r2SCAN+DMFT on the frontier bands at 600 K predicts that MnGa₂S₄ (manganese thiogallate) (I4̄) (bands: r2scan, kelvin: 600) has an instantaneous on-site magnetic moment along a single axis from dynamical mean-field theory applied to the frontier bands of 4.99 Bohr magnetons.
r2SCAN+DMFT on the frontier bands at 600 K predicts that Lu2Ru2O7 (Fd-3m) (bands: r2scan, kelvin: 600) has an instantaneous on-site magnetic moment along a single axis from dynamical mean-field theory applied to the frontier bands of 1.97 Bohr magnetons.